Simulation summary

| compound | space group | case | method | remark | result |
|---|---|---|---|---|---|
| ScAuAg | I4mm | +1% uniaxial strain along [110] | r2SCAN | - | density of states within about 0.2 eV of the Fermi energy 0.353 states/eV per atom; average Fermi velocity 5.726 10⁵ m/s; E_strain 0.958 meV atom⁻¹; uniaxial tensile stress (negative in compression) 1.758 GPa |
| Au2Ga2Sn | P-3m1 | - | PBEsol | - | density of states within about 0.2 eV of the Fermi energy 0.408 states/eV per atom; isotropically averaged Drude plasma energy 8.206 eV; ab-plane unscreened plasma frequency 8.297 eV; free-carrier plasma energy in the c direction 8.021 eV; direction-averaged ρλ 8.629 10⁻¹⁶ Ω m²; (ρλ)_ab 8.505 10⁻¹⁶ Ω m² |
| ordered In0.25Ga0.5Al0.25P | C2/m, No. 12 | - | PBEsol | - | density of states within about 0.2 eV of the Fermi energy 0.335 states/eV per atom |
| VWHfN3 | Imm2, No. 44 | - | TM | doubtful: it relaxed to a cell whose proportions differ from the given one's by over 8% | density of states within about 0.2 eV of the Fermi energy 0.488 states/eV per atom |